Calculated properties

According to r²SCAN + spin-orbit coupling, orthorhombic Mg2OS (Pmmn) has a band gap E_g including spin-orbit coupling (r2SCAN) of 3.94 eV.